First-principles data

ordered GaTe₀.₂₅Se₀.₇₅ (P3m1), I replacing Se (ISe) (site 1 of 3), 1-in-12 doping, with +2.4% equibiaxial strain parallel to (0001) / vdW-DF-cx (remark: doubtful: it includes the strain energy of another functional's geometry) / ΔE_sub: 0.9 eV
Ti₄HgPbC₂ (P6̄m2) / GGA-PBEsol / electronic density of states near the Fermi level (within about 0.2 eV): 0.407 states/eV per atom / Voigt–Reuss–Hill shear modulus: 89.13 GPa / polycrystalline Young's modulus (Hill): 220.7 GPa / stiffness matrix element C11: 290.7 GPa / stiffness matrix element C12: 86.88 GPa / stiffness matrix element C13: 64.63 GPa
PbO, ultrathin sheet / HSE / valence band maximum below the vacuum level: 5.2 eV
MgO (P42/mnm), (100) surface, 13.9 Å film / r2SCAN+D4 / conduction band minimum below the vacuum level: 2.2 eV [experiment: MgO (Fm-3m): electron affinity = 1.2 eV]
Ga3SeS2, sheet / HSE06@PBE / theoretical VBM–CBM gap: 3.0 eV
Si2GeSn (P3m1) / r²SCAN / electronic density of states near the Fermi level (within about 0.4 eV): 0.053 states/eV per atom
half-Heusler YPtBi, neutral Pt vacancy defect (VPt), 24-atom simulation cell / r²SCAN / average outward movement of the atoms coordinating the defect site: -0.054 angstrom / largest atomic shift in the host crystal: 0.083 angstrom
TaTi3Si4 (Pmmm) / GGA-PBEsol / lattice parameter a: 3.552 angstrom / b: 4.332 angstrom / lattice parameter c: 7.541 angstrom
ordered Sn₀.₀₆₂₅Ge₀.₁₈₇₅Si₀.₇₅ (Cm), Al replacing Si (AlSi) (site 1 of 12), substituted fraction x = 1/36 / GGA-PBEsol / lattice parameter a: 17.13 angstrom / b: 3.918 angstrom / lattice parameter c: 13.02 angstrom / mean dopant–neighbour distance over the 4 closest atoms: 2.426 angstrom / lattice volume change on a per-atom basis: 0.501 %
In2PSb (P3m1), (11-20) surface, 6.6 Å film / PW91 / conduction band minimum below the vacuum level: 4.2 eV
ZrNbCN (P4/mmm), V substituting for Zr, 25% V / WC / electronic density of states near the Fermi level (within about 0.4 eV): 0.421 states/eV per atom
1T-HfS2 (P-3m1) / SevenNet-0 (machine-learned potential) (remark: doubtful: it includes the strain energy of another functional's geometry) / E_f: -1.6 eV per atom